First-principles data

Formula	Space group	Functional	Volume [Å³/atom]
Hf4NbPd3	P4/mmm	r2SCAN	18.5
Al4 C5 Ti2	R-3m, rhombohedral	r2SCAN	10.9
Br8 Ga2 Mg1	C2/c, monoclinic	r2SCAN+rVV10	30.2
NaMgZnF6	P42nm	r2SCAN	11.9